{"formula": "intermetallic RhSn₂", "sg": "I4/mcm", "xc": "AM05", "density of states within about 0.4 eV of the Fermi energy [states/eV per atom]": 0.374}
{"formula": "intermetallic TiTaCo₂Al₄", "sg": "P4mm", "case": "neutral point defect Ti_{Ta}, 32-atom cell, from the pure elements", "xc": "HSE06 hybrid DFT", "remark": "doubtful: it includes the strain energy of another functional's geometry", "defect formation enthalpy ΔH_f [eV]": -0.45}
{"formula": "magnesium aluminum sulfide MgAl₂S₄", "sg": "I4̄2m", "xc": "HSE06 hybrid DFT", "G_VRH [GPa]": 23.24, "VRH Young's modulus [GPa]": 59.65, "C11 [GPa]": 69.87, "C12 [GPa]": 52.49, "C13 [GPa]": 27.99, "C33 [GPa]": 63.48}
{"formula": "AgAlSnSe4", "sg": "Imma", "case": "neutral Al-on-Ag antisite, 28-atom cell, from the pure elements", "xc": "TPSS", "remark": "doubtful: it includes the strain energy of another functional's geometry", "defect formation enthalpy ΔH_f [eV]": -1.09}